Simulation summary

| compound | space group | case | method | remark | result |
|---|---|---|---|---|---|
| monoclinic Sc4Ni3Sn | C2/m, #12 | - | HSEsol+SOC | - | mean atomic volume 16.8 A^3/atom |
| monoclinic SrSn5Te6 | C2/m, #12 | - | DFT-PBEsol | - | formation energy per atom -0.51 eV per atom |
| monoclinic ordered Hf0.5Ti0.5NbO4 | Pm, #6 | - | PBEsol+DMFT | - | maximum PM-phase persistent d-shell moment 0.090 Bohr magnetons; largest instantaneous d-shell magnetic moment 1.449 Bohr magnetons |
| hexagonal Ti3Nb3GeSi2 | P-62m, #189 | (10-10) facet, 5.9 Å film | DFT (r2SCAN) | - | mean nearest-neighbour distance 2.585 Å; film thickness (nucleus to nucleus) 4.369 Å; minimum atomic pair distance r_min 2.531 Å |
| trigonal Ba2YS3 | P-3m1, #164 | (11-20) facet, 12.5 Å film | DFT-PBEsol | - | N(E) within ~0.2 eV of E_F 0.387 states/eV per atom |
| orthorhombic La3Bi7 | Cmmm, #65 | (100) facet, 9.7 Å film | HISS | - | calculated band-gap energy 0.00 eV |
| trigonal Ni4Ag3In3 | P-3m1, #164 | neutral interstitial C, 30-atom cell | DFT (r2SCAN) | - | N(E) within ~0.4 eV of E_F 0.517 states/eV per atom |
| orthorhombic Ba2TiSnO6 | Amm2, #38 | neutral interstitial Cu, 30-atom cell | DFT (r2SCAN) | doubtful: the moment doesn't fit the electron count, so bands are partly filled on this k-mesh | total spin moment per cell 0.750 Bohr magnetons; maximum local spin moment 0.275 Bohr magnetons |
| orthorhombic Bi2OSF2 | Pmc2_1, #26 | (110) facet, 3.4 Å film | hybrid DFT (HSE06) | - | ionization energy 6.62 eV |
| NbWPd2Si2 | P21/m | - | r2SCAN+SOC | - | N(E) within ~0.4 eV of E_F 0.439 states/eV per atom |
| tetragonal CaLaCo4P4 | P4/mmm, #123 | (101) facet, 7.1 Å film | vdW-DF-C09 | doubtful: it includes the strain energy of another functional's geometry | surface energy per unit area 1.64 J/m2 |
| hexagonal ScCo2 | P6_3/mmc, #194 | (10-10) facet, 8.2 Å film | DFT (r2SCAN) | - | net spin moment 0.89 μ_B/atom |
| tetragonal ordered CaPbTe1.5S0.5 | I4/mmm, #139 | - | hybrid DFT (HSE06) | - | average electron effective mass 0.14 mₑ |
| monoclinic Mg2ZnTe3 | Cc, #9 | (010) facet, 13.4 Å film | hybrid DFT (HSE06) | - | surface energy per unit area 0.30 J/m2 |
| monoclinic K2HTiF7 | P2_1/m, #11 | vanadium at the Ti position, 1 in 4 | RS-DDH | - | calculated largest E_g near the Fermi energy 7.249 eV; calculated occupied-unoccupied gap 7.249 eV; total spin moment per cell 1 Bohr magnetons; maximum local spin moment 0.839 Bohr magnetons |
| monoclinic LaPd2Sn2 | C2/m, #12 | (110) facet, 13.0 Å film | r2SCAN+SOC | - | N(E) within ~0.2 eV of E_F 0.478 states/eV per atom |
| rhombohedral Th3Pt4 | R-3, #148 | - | DFT-PBEsol | - | N(E) within ~0.4 eV of E_F 0.661 states/eV per atom |
| orthorhombic CGe3 | Pmmn, #59 | - | GFN1-xTB (tight binding) | - | calculated band-gap energy 0.00 eV |
| tetragonal LaAuAl6 | P4/mmm, #123 | - | DFT-PBEsol | - | mean atomic volume 19.9 A^3/atom |
| monoclinic La3Cu2Zn7 | C2/m, #12 | Ni at the Cu position, 1 in 6 | hybrid DFT (HSE06) | - | N(E) within ~0.4 eV of E_F 0.522 states/eV per atom |
| Hf2ZrSe6 | C2/m | sheet, 1 layer | rev-vdW-DF2 | doubtful | average electron effective mass 0.34 mₑ |
| In3Se4 | - | Pb at the In position (6-fold site) in a sheet, 1 in 12 | r2SCAN+rVV10 | - | N(E) within ~0.4 eV of E_F 0.177 states/eV per atom |
| hexagonal Zr6CuGe2 | P-62m, #189 | - | vdW-DF2 | - | N(E) within ~0.4 eV of E_F 1.156 states/eV per atom |
| tetragonal Ag6Cu | I4/mmm, #139 | - | DFT (r2SCAN) | - | N(E) within ~0.4 eV of E_F 0.263 states/eV per atom |